Ca2(O2)Cl2 (space group C2/m) by r²SCAN+rVV10 → energy above the hull (EAH) 41 meV/atom, cohesive energy 4.62 eV atom⁻¹, density ρ 2.64 g/cc